DFT results

Within MS2, BaCaNb$_2$O$_6$ [P4/mmm] is found to have a density of states within about 0.4 eV of the Fermi level of 0.245 states/eV per atom.
Within revPBE, the (100) surface of orthorhombic NiGe [Pnma] (8.0 Å film) is found to have a density of states within about 0.2 eV of the Fermi level of 0.563 states/eV per atom.
Within HSE06 hybrid DFT, the TiSnS$_4$ (1 1 0) surface [Imma] (5.1 Å thick film) is found to have a calculated band gap of 1.8 eV.
Li$_2$GaAlO$_4$ [C2/m] was studied in r2SCAN+rVV10, where its calculated smallest direct gap equals 5.884 eV.
A neutral Ge interstitial in PbSi$_2$Ge$_3$ [P3m1] (24 atoms per supercell, pure elements as reference) was studied in DFT (PBEsol) (remark: doubtful: it includes the strain energy of another functional's geometry), where its defect formation energy equals 0.5 eV.
Sn2GeC [P-4m2] was studied in PET-OMAD-S (machine-learned potential), where its energy of mixing from SnC and SnGe in the F-43m structure equals 192.3 meV/atom.
the ordered TiSi$_{0.5}$Ge$_{0.5}$ (1 0 0) surface [C2/m] (4.3 Å thick film) was studied in DFT (PBEsol), where its work function equals 3.7 eV.
Within DFT-LDA, Ga4TeSeS2 [Pm] (remark: doubtful: it relaxed to a cell whose proportions differ from the given one's by over 8%) is found to have a volume of 25 Å³/atom.
Within DFT (PBE), the B$_2$NAs (0 1 0) surface [Cm] (7.0 Å thick film) is found to have a surface energy of -0.4 J/m2.
The (001) surface of rock-salt TiC [Fm-3m] (6.4 Å film) was studied in DFT (PBE), where its density of states within about 0.2 eV of the Fermi level equals 0.192 states/eV per atom.
Within DFT (PBE), the PdNiGeSi (1 0 0) surface [Pmn2$_1$] (5.0 Å thick film) is found to have a work function of 4.5 eV.
the NaCl-type cesium iodide (0 0 1) surface (15.3 Å thick film) was studied in HSE06 hybrid DFT, where its electron affinity equals 1.2 eV. In experiments on CsI (Pm-3m), the electron affinity is 0.1 eV.